First-principles data

RPBE predicts that the (111) surface of NiRuGa2 (space group P4/mmm) (remark: on (111), S next to Ga and Ru, H to Ni and Ru) has a RPBE dissociative adsorption energy of H2S (adjacent fragments) of -0.59 eV.